Calculations on the (11-20) face of trigonal RhCoNiAl3 [P3m1, no. 156] (thickness t = 8.2 Å) with GGA-PBEsol yield a vacuum work function of 4.9 eV.
With TM, we obtain for the (110) face of tetragonal TaCu2Al [P4/mmm, no. 123] (thickness t = 10.1 Å) a vacuum work function of 4.4 eV.
With r²SCAN, we obtain for the (101) face of tetragonal Sc2Rh4Pt2B [I4/mmm, no. 139] (thickness t = 13.8 Å) a vacuum work function of 4.8 eV.
With BEEF-vdW, we obtain for the (100) face of tetragonal La2ScGe2 [P4/mbm, no. 127] (thickness t = 14.9 Å) a vacuum work function of 2.8 eV.
Calculations on the (001) face of tetragonal Ta8Au [I4/mmm, no. 139] (thickness t = 5.1 Å) with GGA-PBEsol yield a vacuum work function of 3.8 eV.
With TASK, we obtain for the (0001) surface of TaNi3 [P63/mmc] (8.5 Å film) a vacuum work function of 4.6 eV.
With N12, we obtain for the (11-20) face of rhombohedral BaPdNiZn [R3m, no. 160] (thickness t = 6.5 Å) a vacuum work function of 2.7 eV.
Calculations on the (100) face of tetragonal CaCuAl [I4/mmm, no. 139] (thickness t = 6.5 Å) with HSE (remark: doubtful) yield a vacuum work function of 3.3 eV.
With HSE, we obtain for a (101)-oriented film of MgZr2Au3 (~12 Å slab cut parallel to {301} of the tetragonal parent structure, with Cu occupying the outermost Au sites) a vacuum work function of 3.8 eV.
With r2SCAN+SOC, we obtain for the (010) face of monoclinic Y5ZrSb6 [C2/m, no. 12] (thickness t = 12.8 Å) a vacuum work function of 3.6 eV.
Calculations on the (100) face of tetragonal Co2AgCu [I4/mmm, no. 139] (thickness t = 5.3 Å) with GGA-PBEsol yield a vacuum work function of 4.6 eV.
Calculations on the (110) face of tetragonal Ba5Sr4Mg [P4/mmm, no. 123] (thickness t = 9.2 Å) with HSE yield a vacuum work function of 2.5 eV.